GGA-PBE gives Al7Cu3Ni2Ru2 (space group P4mm) a V/N of 13.1 Å³/atom. GGA-PBE predicts that As4BIn3 (space group Pm) has a min. B–1NN distance of 2.102 Å and a maximum distance from B to its first-shell neighbors of 2.371 Å. LDA predicts that InGa3Se3S (space group P3m1) (+0.5% uniaxial strain along [0001]) has a V/N of 24.0 Å³/atom. LDA gives ordered Ta0.5Nb0.5P (space group Pmm2) a near-Fermi-level density of states (DOS, window half-width ≈ 0.2 eV) of 0.115 states/eV per atom. LDA predicts that Cu2IrN6Re (space group R-3) has a V/N of 9.9 Å³/atom. GFN1-xTB (tight binding) gives tungsten trisulphide (space group P6/mmm) a near-Fermi-level density of states (DOS, window half-width ≈ 0.4 eV) of 0.305 states/eV per atom. PET-OMat-S (machine-learned potential) gives ordered TiSi0.5Ge0.5 (space group Pmmm) an E_form of -0.49 eV per atom. GGA-PBEsol predicts that MgPbSSe (space group P4/mmm) has an elastic stiffness coefficient c44 of 22.58 GPa. GGA-PBE predicts that GePt3Si2Ti3 (space group P-62m) (+1% (0001) biaxial strain) has a theoretical electronic band gap of 0.00 eV. GGA-PBE predicts that a nanosheet of ordered ZrS0.5Se1.5 (lattice fixed to that of Mo2SSe3) has a mean nearest-neighbor separation of 2.534 Å, a geometric thickness (center to center of the outermost atoms) of 3.699 Å and a mean distance d_avg of the 6 nearest atoms from the Zr site of 2.619 Å. GGA-PBE predicts that KNbO3 (space group Amm2) (+3% shear strain between [001] and [010]) has a mean nearest-neighbor separation of 2.074 Å, a min. K–1NN distance of 2.765 Å and a maximum distance from K to its first-shell neighbors of 3.059 Å. GGA-PBE gives a nanosheet of ordered W0.5Mo0.5O3 (remark: doubtful) a workfunction of 7.88 eV.